DFT results

PBEsol at r2SCAN's lattice run on wurtzite GaN in P6_3mc, no. 186, O at an interstitial site, charge -2, C3v symmetry, local vibrational mode: the 2nd highest of 3 found about its light atoms, in a phonon gap (remark: its lab check passed, but had no case like this) finished: harmonic vibrational frequency = 419 cm-1
HSE06-D3(BJ) run on α-quartz SiO2(10-10) with a vicinal silanol density of 7.6 nm⁻², band of the antisymmetric Si-O stretch of O bonded to two Si (one mode per cell) at the reacting site after the step O-H* + SiMe3(NMe2) → O-SiMe3* + HNMe2, lateral cell size 1.3 nm² (remark: such values missed their lab check in r2SCAN+rVV10; the product may have lower forms) finished: harmonic frequency = 1031 cm-1
rev-vdW-DF2 run on mixed adlayer of H2S, SH and H on sphalerite-structure ZnS(110), formed by adsorbing one molecule per top-layer Zn and dissociating a third of the molecules, band of the S-H stretch of hydrogen-bonded SH2 bonded to Zn (one mode per cell) at the reacting site before the step S-H* + SiMe3(NMe2) → S-SiMe3* + HNMe2, lateral cell size 1.2 nm² finished: harmonic frequency = 2151 cm-1
rev-vdW-DF2 run on clean Si(001)-2×1, band of the antisymmetric deformation of CH3 bonded to Ge (2 modes per cell) at the reacting site after the step GeH3CH3(g) → GeH2CH3* + H* (at the two atoms of one dimer (bare Si and bare Si)), 2.4 nm² cell (remark: the product may have lower forms) finished: ω_harm (intensity-weighted mean) = 1405 cm-1
DFT-PBEsol run on p(2×2) buckled-dimer reconstruction of clean Ge(100), band of the skeletal bend at N bonded to two C and Ge (mixed with the Ge-N stretch of N bonded to two C and Ge; skeletal bend at Ge bonded to three Ge and N; one mode per cell) at the reacting site after the step Hf(NMe2)4 → Hf(NMe2)3* + NMe2*, lateral cell size 1.3 nm² (remark: another conformer than in r2SCAN+rVV10; the product may have lower forms) finished: harmonic frequency = 327 cm-1
DFT-PBEsol run on β-Si3N4(0001) with surface densities of 6.0 nm⁻² for NH2 and 6.0 nm⁻² for NH, band of the wag of NH2 bonded to Hf (mixed with the torsion of NH2 bonded to Hf; one mode per cell) at the reacting site after the step N-HfCl2(NH2)* + NH3 → N-HfCl(NH2)2* + HCl (earlier: HfCl4 binds at N-H and loses Cl as HCl, then NH3 replaces the grafted group's Cl with NH2, releasing HCl), lateral cell size 1.5 nm² (remark: such values missed their lab check in r2SCAN+rVV10; the product may have lower forms; less sure, as it couples to atoms that were held) finished: harmonic frequency = 467 cm-1
DFT-r2SCAN run on α-CaF2, F–Na defect pair (F(i)–Na(Ca)), charge 0, Cs symmetry, local vibrational mode: the 2nd highest of 3, mainly a stretch of Ca-F (remark: the structure may be metastable in r2SCAN; the structure changed as it relaxed; may lie within the host's longitudinal optical band) finished: harmonic vibrational frequency = 462 cm-1, ω_harm (72-site cell, 1 k-point) = 466 cm-1
r2SCAN+rVV10 run on bare (111)-oriented Ir, band of the bend of IrH bonded to 9 Ir (the higher in wavenumber of 2 such; one mode per cell) at the reacting site before the step Et* + H* → C2H6 (earlier: C2H6 dissociates at a bond to H), lateral cell size 1.0 nm² (remark: such values missed their lab check in r2SCAN+rVV10) finished: harmonic frequency = 467 cm-1, harmonic vibrational frequency upon H-to-D isotopic substitution = 333 cm-1
r2SCAN+rVV10 run on amorphous InGaZnO4 with 6.9 OH per nm², band of the bend of OH bonded to Ga and In (the lower in wavenumber of 2 such; one mode per cell) at the reacting site before the step O-ZrCl3* + H2O → O-ZrCl2(OH)* + HCl (earlier: ZrCl4 binds at O-H and loses Cl as HCl), 1.2 nm² cell (remark: such values missed their lab check in r2SCAN+rVV10; one small patch, and a learned potential made the glass; other bonds also changed, which the equation doesn't show; less sure, as it couples to atoms that were held) finished: harmonic frequency = 775 cm-1, harmonic vibrational frequency upon H-to-D isotopic substitution = 561 cm-1
r2SCAN+rVV10 run on bare (111)-oriented Rh, band of the symmetric Rh-O stretch of O bonded to three Rh (one mode per cell) at the reacting site after the step OMe* → O* + CH3* (earlier: OMe is adsorbed alone), lateral cell size 1.0 nm² (remark: such values missed their lab check in r2SCAN+rVV10; the product may have lower forms) finished: harmonic frequency = 535 cm-1, harmonic vibrational frequency upon H-to-D isotopic substitution = 535 cm-1
RPBE at r2SCAN's lattice run on C in Fd-3m, Al on C's site next to interstitial C, charge -2, Cs symmetry, local vibrational mode: the 3rd highest of 5 found about its light atoms, mostly of atoms other than the defect's C (remark: the defect has a further local mode, which wasn't calculated) finished: harmonic vibrational frequency = 1489 cm-1
r2SCAN+rVV10 run on bare (0001)-oriented Ru, band of the bend of SiH bonded to three Ru (mixed with the wag of H bonded to Ru and Si; antisymmetric stretch of H bonded to Ru and Si; the 3rd highest in wavenumber of 3 such; one mode per cell) at the reacting site before the step Cl* + SiH3* → SiH3Cl (earlier: SiH3Cl dissociates at its bond to Cl), lateral cell size 1.0 nm² (remark: such values missed their lab check in r2SCAN+rVV10) finished: harmonic frequency = 513 cm-1, harmonic vibrational frequency upon H-to-D isotopic substitution = 380 cm-1
RPBE at r2SCAN's lattice run on ferroelectric orthorhombic HfO2, H–Mg defect pair (H(i)–Mg(Hf)), charge -1, C1 symmetry, local vibrational mode: the highest of 2, mainly a stretch of O-H finished: harmonic vibrational frequency = 3563 cm-1
rev-vdW-DF2 run on hydroxylated α-Al2O3(0001) (15.3 bridging OH/nm²), band of the C-C stretch of CH bonded to two C and Ru (mixed with the bend of CH bonded to two C and Ru; the lower in wavenumber of 2 such; 2 modes per cell) at the reacting site after the step O-H* + Ru(EtCp)2 → O-Ru(EtCp)* + EtCpH, lateral cell size 1.4 nm² (remark: such values missed their lab check in r2SCAN+rVV10; the product may have lower forms) finished: ω_harm (intensity-weighted mean) = 1355 cm-1
rev-vdW-DF2 run on bare (110)-oriented Mo, band of the symmetric Mo-Si stretch of SiH bonded to four Mo (one mode per cell) at the reacting site before the step SiH2* → SiH* + H* (earlier: SiH4 dissociates at its bond to H, then the fragment gives H to the face), lateral cell size 1.1 nm² (remark: such values missed their lab check in r2SCAN+rVV10) finished: harmonic frequency = 367 cm-1
r2SCAN+rVV10 run on bare (0001)-oriented Co, band of the C-H stretch of CH bonded to two C and two Co (one mode per cell) at the reacting site after the step aniline → NHPh* + H* (aniline dissociates at a bond to H), lateral cell size 0.8 nm² (remark: such values missed their lab check in r2SCAN+rVV10; the product may have lower forms) finished: harmonic frequency = 2993 cm-1, anharmonic wavenumber ν̃_anh (Morse approximation) = 2855 cm-1, harmonic vibrational frequency upon H-to-D isotopic substitution = 2207 cm-1
DFT-r2SCAN run on zinc-blende InP, P–P defect pair (P(In)–P(In)), charge +2, Cs symmetry, local vibrational mode: the 3rd highest of 12 found about its light atoms (remark: the defect has a further local mode, which wasn't calculated; further local modes may be missing; may depend on the cell's size and k-points) finished: harmonic vibrational frequency = 380 cm-1
DFT-r2SCAN run on A-La2O3, O–Si defect pair (O(i)–Si(La)), charge -1, at a 4-fold site of O, C1 but nearly Cs symmetry, local vibrational mode: the 5th highest of 5, mostly of atoms other than the defect's O and Si (remark: its lab check passed, but had no case like this; the structure may be metastable in r2SCAN; may lie within the host's longitudinal optical band) finished: harmonic vibrational frequency = 581 cm-1, localized-mode frequency in the harmonic approximation with an O at 2.56 Å from the defect's O labeled as ¹⁸O rather than ¹⁶O = 565 cm-1
PBEsol at r2SCAN's lattice run on ZB GaAs, Si–As defect pair (Si(Ga)–As(Ga)), charge +1, Cs symmetry, local vibrational mode: the 2nd highest of 3 (remark: the cell may be too small) finished: ω_harm (64-site cell, 1 k-point) = 373 cm-1
RPBE run on 2H-MoS2 in P63/mmc, C on S's site next to Ti on Mo's site, 2H polytype, at the measured lattice, charge 0, Cs symmetry, local vibrational mode: the 2nd highest of 3 finished: harmonic vibrational frequency = 579 cm-1